Simulation summary

Formula & Space group & Case & Functional & Remark & Result \\
\hline
In4AsP3 & Pm-3m, no. 221 & - & PBEsol & - & density of states within about 0.4 eV of the Fermi energy 0.492 states/eV per atom; energy relative to the composition-weighted average of InP and InAs in their Fm-3m forms 9.853 meV atom⁻¹ \\
BaAl2Ge2 & Fmmm, no. 69 & - & BEEF-vdW & doubtful: it relaxed to a cell whose proportions differ from the given one's by over 8% & density of states within about 0.4 eV of the Fermi energy 0.241 states/eV per atom \\
Ca2La4Pd5Pt & I4/mmm, no. 139 & - & HISS & - & density of states within about 0.4 eV of the Fermi energy 0.465 states/eV per atom; energy relative to the composition-weighted average of CaLa2Pd3 and CaLa2Pt3 in their P4/mmm forms -12.11 meV atom⁻¹ \\
IrCo2Ga3 & P4/mmm, no. 123 & - & HSE03 & - & density of states within about 0.4 eV of the Fermi energy 0.326 states/eV per atom; spin polarization around the Fermi energy -35.41 %; maximum site-projected spin moment 1.341 μB \\
HfRh & P2_1/m, no. 11 & - & MS0 & - & density of states within about 0.4 eV of the Fermi energy 0.569 states/eV per atom \\
La6Sb3Se2S & C2/m, no. 12 & +3% [010] uniaxial strain & r2SCAN & - & density of states within about 0.4 eV of the Fermi energy 0.473 states/eV per atom; elastic strain energy 11.76 meV atom⁻¹; longitudinal stress in uniaxial tension (+) or compression (−) 3.732 GPa \\
Ti4SnGeAs2Te4 & I-42m & at 3 GPa & HSE06+D3(BJ) & - & density of states within about 0.4 eV of the Fermi energy 0.297 states/eV per atom \\
Cs2CoCl6 & Fm-3m, no. 225 & - & WC & - & density of states within about 0.4 eV of the Fermi energy 0.942 states/eV per atom; spin polarization around the Fermi energy -47.86 %; maximum site-projected spin moment 0.785 μB \\
Pt5S3Se5Te2 & P3m1, no. 156 & (0001) biaxial strain, ε = -3% & HSE06+D3(BJ) & doubtful: it relaxed to a cell whose proportions differ from the given one's by over 8% & density of states within about 0.4 eV of the Fermi energy 0.156 states/eV per atom; elastic strain energy 20.23 meV atom⁻¹; mean biaxial stress (tension positive) -5.804 GPa \\
Al2Sn2SeS3 & Fmm2, no. 42 & - & TM & - & density of states within about 0.4 eV of the Fermi energy 0.280 states/eV per atom; energy relative to the composition-weighted average of AlSnS2 and AlSnSe2 in their I4/mcm forms -2.070 meV atom⁻¹ \\
VZnSe2 & P-4m2, no. 115 & - & rVV10 & - & density of states within about 0.4 eV of the Fermi energy 0.651 states/eV per atom; Voigt–Reuss–Hill shear modulus 12.70 GPa; aggregate Young's modulus Y (VRH) 31.90 GPa; elastic modulus C11 40.67 GPa; elastic modulus C12 9.45 GPa; elastic modulus C13 17.04 GPa \\
AuPbSb & F-43m & - & AM05 & doubtful & density of states within about 0.4 eV of the Fermi energy 0.314 states/eV per atom \\